DFT results

Ge (P43212), Rh substituting for Ge (site 2 of 2), 1 in 24 / r2SCAN (remark: doubtful: it includes the strain energy of another functional's geometry) / substitutional energy: 1.23 eV
Sb4O5Cl2 (P21/c), Br substituting for Cl, 1 in 8 / SevenNet-0 (machine-learned potential) / substitutional energy: 0.20 eV
Hf3N2O3 (Cmc21), phosphorus replacing nitrogen (3-fold site), 1 in 8 / r2SCAN+D3(BJ) (remark: doubtful: it includes the strain energy of another functional's geometry) / substitutional energy: 2.82 eV
WCoGe (P31m), arsenic replacing germanium (9-fold site), 1 in 9 / MACE-MPA-0 (machine-learned potential) / substitutional energy: 0.02 eV
Sr2Zn4AlSn3 (P-4m2), sodium replacing strontium, 1 in 8 / r2SCAN / substitutional energy: 1.57 eV
half-Heusler MgNiSb (F-43m), indium replacing magnesium, 1 in 8 / BLYP (remark: doubtful: it includes the strain energy of another functional's geometry) / substitutional energy: 1.11 eV
Ba6Ni5O15 (R32), gallium replacing nickel (site 2 of 3), 1 in 5 / PBEsol / substitutional energy: -2.96 eV
ZrNi2Si2 (I4/mmm), iridium replacing silicon, 1 in 10 / r2SCAN / substitutional energy: 1.81 eV
VW2Si6 (I4/mmm), Ta substituting for V, 1 in 4 / r2SCAN+rVV10 / substitutional energy: 0.25 eV
ordered Li2RhAl0.25Ga0.75 (P-43m), mercury replacing gallium, 1 in 6 / PBEsol / substitutional energy: 0.86 eV
Cu2SnTe3 (Cm), S substituting for Te (next to 3 Cu and 1 Sn), 1 in 15 / PET-OMat-S (machine-learned potential) / substitutional energy: -0.25 eV
Ta3Al2C (P4132), zinc replacing aluminum, 1 in 8 / SCAN (remark: doubtful: it includes the strain energy of another functional's geometry) / substitutional energy: 0.09 eV
SrMg6Sn2 (P4/mmm), antimony replacing tin, 1 in 8 / r2SCAN+SOC (remark: doubtful: it includes the strain energy of another functional's geometry) / substitutional energy: -0.41 eV
BeZn3Te4 (P-4m2), Br substituting for Te (next to 2 Be and 2 Zn), 1 in 16 / PBEsol / substitutional energy: 1.06 eV
Y2ZnGeN4 (Pm), S substituting for N (next to 2 Ge), 1 in 16 / HSE06 (remark: doubtful: it includes the strain energy of another functional's geometry) / substitutional energy: -1.62 eV
ZnN2F2 (C2/m), Ga substituting for Zn, 1 in 7 / PET-OMAD-S+D3(BJ) (machine-learned potential) / substitutional energy: -0.43 eV
La6Sn2NO (Fm-3m), bismuth replacing tin, 1 in 8 / r2SCAN / substitutional energy: 0.06 eV
Y4InSe3 (I4/mmm), S substituting for Se (site 2 of 2), 1 in 15 / optB88-vdW (remark: doubtful: it includes the strain energy of another functional's geometry) / substitutional energy: -0.60 eV
Sr2ZnTeO6 (C2/m), antimony replacing zinc, 1 in 4 / HSE06 (remark: doubtful: it includes the strain energy of another functional's geometry) / substitutional energy: 3.64 eV
CdPtRh2O6 (Cmmm), sulfur replacing oxygen (2-fold site), 1 in 24 / HSE06 / substitutional energy: 1.57 eV
RhNi3Al4 (P4/mmm), Co substituting for Ni (site 1 of 2), 1 in 12 / optB88-vdW (remark: doubtful: it includes the strain energy of another functional's geometry) / substitutional energy: 0.13 eV
Ba2RuInO6 (Fm-3m), Sn substituting for In, 1 in 4 / LDA (remark: not the ground state; doubtful: it includes the strain energy of another functional's geometry) / substitutional energy: -0.03 eV
TiHf4NbC6 (P3m1), vanadium replacing hafnium (site 1 of 4), 1 in 16 / LDA (remark: doubtful: it includes the strain energy of another functional's geometry) / substitutional energy: 1.68 eV
Ge3Si11C2 (P1), N substituting for C (next to 4 Si), 1 in 4 / LDA (remark: doubtful: it includes the strain energy of another functional's geometry) / substitutional energy: -1.70 eV